DFT results

I substituting for Se in Y2TeSe (space group P63/mmc) (1 in 8) was studied in r2SCAN+D3(BJ)-ATM+SOC, where its near-Fermi-level density of states (DOS, window half-width ≈ 0.4 eV) equals 0.405 states/eV per atom. Ti5Mo2C7 (space group R-3m, rhombohedral) was studied in DFT-r2SCAN, where its near-Fermi-level density of states (DOS, window half-width ≈ 0.4 eV) equals 0.265 states/eV per atom.